Calculated properties

Formula; Symmetry; Case; Method; Remark; Result
quartz (SiO2); P3221; Pt_i, M_tot = 1 μ_B at q = +1, M_tot = 0 μ_B at q = 0; HSE; -; "E(0/1+) - E_VBM 3.61 eV; E_CBM - E(0/1+) 4.21 eV"
antiparallel bilayer of MoSe2 midway between AbA BaB and AbA CbC stacking; -; site letters run upward through the stack, cations lowercase and anions uppercase; rev-vdW-DF2; "not checked against measurements; sensitive to the choice of valence shells"; "energy difference ΔE with respect to the AbA BaB stacking order 25.49 meV per unit cell; interlayer gap Δz between the interfacial atomic planes 3.306 Å"
a 2-atom Ir cluster on Ru(0001), with a quarter layer of O in hcp hollows (2×2); -; lowest form found, including any reaction with the surface; r2SCAN+rVV10; "it reacts with the surface, and a lower structure may well be missing; the slab's magnetism may be an artefact"; "shortest intracluster Ir–Ir distance 2.45 Å; d_min(O_surf) 1.92 Å; net Bader charge of the cluster 0.34 e; cluster net spin magnetic moment from Hirshfeld analysis 0.0 μ_B; cluster/support interaction energy with the isolated cluster kept at its adsorbed geometry (positive for attraction) 8.07 eV"
glassy InGaZnO4; -; "In atom (bonded to 4 O; to 5 O without the defect; 2.44 Å from the defect) at an O vacancy holding one H (charge +1; as H on metal; the missing O was bonded to 3 In and 1 Zn; nearest metals Zn at 1.9 Å, In at 2.0 Å, In at 2.4 Å, In at 2.4 Å and Ga at 3.5 Å)"; LAK on r2SCAN geometries; "such values missed their lab check, which had only other elements; a learned potential made the glass"; ¹¹⁵In NMR quadrupolar coupling parameter C_Q 333 MHz
an isolated pair of neutral As and Au atoms; -; lowest electronic state found, relative to the separate atoms; scalar-relativistic LDA; not checked against measurements; "interatomic potential energy U(r) at r = 1.4 Å 28.82 eV; interatomic potential energy U(r) at r = 1.5 Å 16.46 eV; interatomic potential energy U(r) at r = 1.6 Å 8.590 eV; interatomic potential energy U(r) at r = 1.8 Å 0.476 eV; interatomic potential energy U(r) at r = 2 Å -2.523 eV; interatomic potential energy U(r) at r = 2.2 Å -3.347 eV"
gas-phase ion-pair formation e⁻ + Fe(chd)(CO)2 → Fe(CO)2⁻ + chd⁺ + e⁻; -; chd: 1,3-cyclohexadiene; B2GP-PLYP-D3(BJ)//ωB97X-D3(BJ); "not checked against measurements; the double hybrid and the other functionals disagree; a ground state's spin is unsure"; thermochemical reaction threshold ΔE(0 K) 10.35 eV
bare Si(001)-(2×1) surface, biaxial strain −1.5%; -; reaction SiH3CH3(g) → SiH2CH3* + H* (dissociative adsorption) at the two atoms of one dimer (bare Si and bare Si), lateral cell area of 2.29 nm²; transition-state theory on rev-vdW-DF2//r2SCAN+rVV10; r2SCAN+rVV10 missed its lab check on barriers; "log10 of the rate in s⁻¹ per unoccupied site for gas-phase reactant at 1 Torr crossing the barrier at 400 °C 2.5; log10 of the rate in s⁻¹ per unoccupied site for gas-phase reactant at 1 Torr crossing the barrier at 600 °C 2.4; log10 of the rate in s⁻¹ per unoccupied site for gas-phase reactant at 1 Torr crossing the barrier at 800 °C 2.4; log10 of the rate in s⁻¹ per unoccupied site for gas-phase reactant at 1 Torr crossing the barrier at 1000 °C 2.4; log₁₀ of the first-order rate constant for reaction from the adsorbed state, in s⁻¹, at 400 °C 9.5; log₁₀ of the first-order rate constant for reaction from the adsorbed state, in s⁻¹, at 600 °C 10.1"
the transition state of the gas-phase reaction Ru(chd)(CO)2 + Si(NH2)(OSiH3)3 → RuH(NHSi(OSiH3)3)(chd)(CO)2; -; "singlet path; second reactant: a molecular model of an amino group on oxide; surface modeled: silicon oxynitride; chd: 1,3-cyclohexadiene"; ωB97X-D3(BJ); -; "magnitude of the imaginary wavenumber 1114 cm⁻¹; overall charge on the first reactant's atoms by Hirshfeld (stockholder) partitioning 0.27 e"
an isolated pair of neutral Se and Y atoms; -; lowest electronic state found, head-on collision, by centre-of-mass energy; scalar-relativistic Hartree-Fock; not checked against measurements; "internuclear separation at closest approach for E = 1000 eV 0.622 Å; internuclear separation at closest approach for E = 3000 eV 0.4414 Å"
gas-phase reaction MnCl2 → MnCl + Cl; -; -; PBE0-D3(BJ); -; "d_reactant(Mn-Cl), leaving ligand 2.174 Å; total Wiberg-Mayer bond index to the leaving ligand 0.61; relaxed force constant of the cleaved bond, before cleavage 227 N/m; Bader charge of the leaving ligand in the reactant -0.67 e; De to unrelaxed fragments 443 kJ mol⁻¹"
non-crystalline RuO2 skin on Ru(0001) carrying 3.8 OH groups per nm² (native oxide of ruthenium, modelled); -; "reaction Hf(NMe2)4 → C8H23HfN4* + H* (by C-H scission; Hf(NMe2)4 = tetrakis(dimethylamido)hafnium) at a full inhibitor layer of (dimethylamino)trimethylsilane (bound by SiMe3(NMe2) + H* → SiC3H9* + C2H7N; 2.5 per nm²), surface cell area 1.57 nm², p = 10 Pa"; transition-state theory on r2SCAN+rVV10; "not checked against measurements; one patch of a glass that a learned potential made; the product can fall back, so it assumes a further step that takes 1 s; with estimated vibrations"; "log10 of the net turnover frequency in s⁻¹ at 150 °C, neglecting competing reactions -17.1; log10 of the net turnover frequency in s⁻¹ at 250 °C, neglecting competing reactions -17.4; log10 of the net turnover frequency in s⁻¹ at 350 °C, neglecting competing reactions -17.5"
single Pd atom on free-standing graphene with a V_C monovacancy, 2% biaxial tensile strain; -; -; rev-vdW-DF2 on r2SCAN+rVV10 geometries; "not checked against measurements; leaving the opening costs more"; permeation barrier across the sheet, referenced to the landing site 2.68 eV
Al2SiO5 with an amorphous structure; -; reaction Si-O + NH3 → Si-NH2 + H-O of one molecule with one Si-O bond, Si–O scission at a site chosen as representative, 1.57 Å bond, target Si bound to 4 O, leaving-group O shared by 1 Si and 1 Al with a bridging angle of 162°; rev-vdW-DF2 on r2SCAN+rVV10 geometries; "not checked against measurements; a learned potential made the glass; other bonds change too; the search is unsure in glasses with a metal"; energy of the unreacted molecule adjacent to the bond vs. the isolated molecule and guest-free glass -1.69 eV
OBO/Mo(321); -; -; r2SCAN+rVV10//rev-vdW-DF2; the same calculation in rev-vdW-DF2 missed its lab check; formation energy (gas-phase references: H2O, BH3, H2) -5.06 eV
SiHN(C(CH3)(NCH3))(CH3)* → Me-amd* + SiH* on the Cu(111) surface; -; Me-amd: N,N'-dimethylacetamidinate; harmonic transition-state theory on r2SCAN+rVV10//rev-vdW-DF2; the same calculation in rev-vdW-DF2 missed its lab check on barriers; "log10 of the forward rate constant in s⁻¹ at 200 °C 8.7; log10 of the forward rate constant in s⁻¹ at 300 °C 9.4; log10 of the forward rate constant in s⁻¹ at 400 °C 9.9; log10 of the reverse rate constant in s⁻¹ at 300 °C, per site at unit coverages 10.4"
Ir(111) with one fcc-bound O atom per four top-layer Ir atoms (2×2 periodicity); -; "O atom (bonded to Ru, and to Ir of the surface; one of 3 alike) of intact adsorbed RuO4, adsorbed at a surface density of 0.98 × 10¹⁴ per cm²"; PBEsol ΔSCF on r2SCAN+rVV10 geometries; "its lab check passed, but had no case like this; a bond of the surface opens"; binding energy Eb of the oxygen 1s level with respect to the Fermi energy after calibration to one experimental line 529.97 eV
hydroxylated (-111) surface of monoclinic ZrO2 with 4.5 bridging OH groups per nm²; -; "C atom (in C12H33HfN4; bonded to 3 H and N; one of 4 alike) of reacted Hf(NEtMe)4 (turned into C12H33HfN4 (with H from the slab, on O and Zr)), adsorbed at a surface density of 0.75 × 10¹⁴ per cm²"; r2SCAN ΔSCF on r2SCAN+rVV10 geometries; "not checked against measurements; other products may be lower"; "C 1s CLS (reference: C bound to 3 H and 1 N in gas-phase TEMAHf) -0.53 eV; ΔBE_initial-state(C 1s) vs. C bonded to 3 H and N in Hf(NEtMe)4(g) 0.31 eV; final-state contribution to the C 1s core-level shift relative to C bonded to 3 H and N in gas-phase Hf(NEtMe)4 -0.84 eV"
short-circuited Hf(0001)/wurtzite AlN(0001)/Hf(0001) capacitor; -; 8 cation planes thick, hcp Hf strained to fit the film, single domain; PBEsol with a finer k-mesh on r2SCAN+rVV10 geometries; "the same calculation in r2SCAN+rVV10 missed its lab check; an interface reacted; includes any change in the interface's bonding"; electron barrier with polarization pointing away from the electrode minus that with it pointing toward the electrode -0.37 eV
bare MgO(100); -; In atom (bonded to 3 C, and to O of the surface) of intact adsorbed InMe3, coverage 0.71 per nm²; HSE06 ΔSCF on r2SCAN+rVV10 geometries; "its lab check passed, but had no case like this; its calibration, in a metal, may not carry over"; EB(In 3d5/2) (adsorbate-free surface E_vac = 0, calibrated to one experimental line) 448.43 eV
gas-phase ion-pair formation e⁻ + Ni(OH)(Me-amd) → Ni(Me-amd)⁺ + OH⁻ + e⁻; -; Me-amd: N,N'-dimethylacetamidinato; B2GP-PLYP-D3(BJ)//ωB97X-D3(BJ); not checked against measurements; thermochemical reaction threshold ΔE(0 K) 8.16 eV
clean Co(0001); -; "C atom (in C5O5W; bonded to O and W, and to 2 Co of the surface) of reacted W(CO)6 (split into C5O5W (on Co) and CO (on Co)), adsorbed at a surface density of 1.19 × 10¹⁴ per cm²"; r2SCAN+rVV10; other products may be lower; "r(C-O) 1.21 Å; r(C-W) 2.11 Å; min. C-Co bond length (to surface) 1.95 Å; distance from C to the farthest surface Co atom bonded to it 2.38 Å; height relative to the topmost heavy atom of the surface before adsorption 1.7 Å"
wurtzite GaN; -; Ir_i, M_tot = 1 μ_B at q = 0, M_tot = 0 μ_B at q = -1; HISS; -; "configuration coordinate displacement ΔQ for the 0/-1 transition 2.03 amu^½ Å; largest single-atom relaxation between charge states 0 and -1 0.11 Å"
amorphous InGaZnO_x (In/Ga/Zn molar ratio 1/1/2); -; O atom (bonded to 2 In, 1 Ga and 1 Zn at 1.95 to 2.26 Å), quenched structure 6, no defects; r2SCAN with semicore states; "such values missed their lab check; a learned potential made the glass"; nuclear quadrupole coupling constant C_Q of ¹⁷O -2.63 MHz
otherwise H-covered Si0.5Ge0.5(001)-2×1; -; "band of the Si-Si stretch of SiH3 bonded to Si (mixed with the motion of the slab's own bonds; 2 modes per cell) at the reacting site after the step Si2H6(g) → SiH3* + SiH3* (at the two atoms of one dimer (bare Si and bare Si)), 2.5 nm² cell"; GGA-PBEsol; the product may have lower forms; average length of the bonds undergoing the stretching vibration 2.337 Å
freestanding HfO2 membrane with (111) faces and 5 cation layers, derived from the polar oIII polymorph (Pca2_1); -; bulk P along [001], NH-substituted surfaces (2 O replaced per 45 Å² on each); r2SCAN on r2SCAN+rVV10 geometries; not checked against measurements; bulk energy of the parent phase with respect to monoclinic P21/c bulk 61.7 meV per cation
Sn2 cluster adsorbed on clean alpha-Al2O3(0001); -; lowest-lying isomer found, unreacted with the support; rev-vdW-DF2; "the same calculation in r2SCAN+rVV10 missed its lab check; the program warned about an electronic state"; per-atom atomization energy of the supported cluster, to free atoms and the bare surface 2.47 eV
the reaction Al(CH3CH(CH3)O)(CH3)* → Al(CH3CH(CH3)O)* + CH3* on Al-terminated Al3Ti(110); -; -; rev-vdW-DF2; -; "Al–C distance in the transition state, breaking bond 2.51 Å; abs(ν_imag) at the TS, rigid slab 49 cm⁻¹; net atomic Bader charges summed over the adsorbate in the transition state -0.74 e; ZPE difference between transition state and initial state -0.03 eV"